Computed values

* Sm-Ag-Ga compound SmAgGa3 in I-4m2: r²SCAN volume 20.1 A^3/atom
* magnesium zinc oxide (MgZn3O4) in P3m1, (0001) plane strained biaxially by -1.2%: PBE (remark: doubtful) mean electronic dielectric constant ε∞ 4.370, long-wavelength index of refraction (isotropic average) 2.090